DFT results

With r2SCAN+U, we obtain for BaFe2O4 in P31m a maximum local moment m$_{max}$ of 3.64 μB, a spontaneous magnetization of 0.00 T and a FM stabilisation energy against the most favourable competing order of -328 meV per magnetic atom. In experiments on BaFe2O4 (Cmc21), the ordered moment is 4.58 μB (for Fe).
With r2SCAN, we obtain for TiAu2 in I4/mmm a maximum local moment m$_{max}$ of 0.65 μB, a spontaneous magnetization of 0.00 T, a spin polarization ratio at the Fermi energy (absolute value) of 0.0 % and a FM stabilisation energy against the most favourable competing order of -18 meV per magnetic atom.
Calculations on Co5O8 in C2 with r2SCAN+U yield a maximum local moment m$_{max}$ of 2.46 μB, a spontaneous magnetization of 0.00 T and a FM stabilisation energy against the most favourable competing order of -7 meV per magnetic atom.
With r2SCAN, we obtain for iron(II) titanate in R3c a maximum local moment m$_{max}$ of 3.45 μB, a spontaneous magnetization of 0.00 T and a FM stabilisation energy against the most favourable competing order of -26 meV per magnetic atom. Measurements on FeTiO3 (R-3) find an ordered moment of 4 μB (for Fe, approximate, neutron diffraction).
With r2SCAN+U, we obtain for the lithium vanadium oxide Li$_{4}$V$_{3}$O$_{8}$ in P4$_{3}$32 (remark: the magnetic order is undecided) a maximum local moment m$_{max}$ of 0.79 μB and a spontaneous magnetization of 0.25 T.
Calculations on the rubidium copper oxide Rb$_{2}$CuO$_{2}$ in Immm with r2SCAN yield a maximum local moment m$_{max}$ of 0.41 μB, a spontaneous magnetization of 0.00 T and a FM stabilisation energy against the most favourable competing order of -2.3 meV per magnetic atom.
With r2SCAN, we obtain for the lithium chromium selenide LiCrSe$_{2}$ in Pnma a maximum local moment m$_{max}$ of 2.91 μB, a spontaneous magnetization of 0.00 T and a FM stabilisation energy against the most favourable competing order of -1.6 meV per magnetic atom.
Calculations on VCo$_{2}$Zn intermetallic in Fm$\bar{3}$m with r2SCAN yield a maximum local moment m$_{max}$ of 1.35 μB, a spontaneous magnetization of 0.00 T, a spin polarization ratio at the Fermi energy (absolute value) of 0.0 % and a FM stabilisation energy against the most favourable competing order of -87 meV per magnetic atom.
Calculations on the gadolinium copper germanide GdCu$_{2}$Ge$_{2}$ in I4/mmm with r2SCAN yield a maximum local moment m$_{max}$ of 7.09 μB, a spontaneous magnetization of 0.00 T, a spin polarization ratio at the Fermi energy (absolute value) of 0.0 % and a FM stabilisation energy against the most favourable competing order of -5 meV per magnetic atom.
Calculations on the calcium cobalt oxide Ca$_{2}$CoO$_{4}$ in Pnma with r2SCAN+U yield a maximum local moment m$_{max}$ of 2.99 μB, a spontaneous magnetization of 0.00 T and a FM stabilisation energy against the most favourable competing order of -9 meV per magnetic atom.
Calculations on NaVH4 in P4/mmm with r2SCAN yield a maximum local moment m$_{max}$ of 1.27 μB, a spontaneous magnetization of 0.00 T, a spin polarization ratio at the Fermi energy (absolute value) of 0.0 % and a FM stabilisation energy against the most favourable competing order of -140 meV per magnetic atom.
With r2SCAN, we obtain for Li2CoS2 in F-43m a maximum local moment m$_{max}$ of 2.34 μB, a spontaneous magnetization of 0.00 T and a FM stabilisation energy against the most favourable competing order of -85.4 meV per magnetic atom.